At the r2SCAN+rVV10 with HSE06 band edges level, rhombohedral AgScO2(01-12) on hexagonal BeO(11-20) shows a valence band offset (AgScO2 relative to BeO) of 1.56 eV and a conduction band offset (AgScO2 relative to BeO) of -4.51 eV.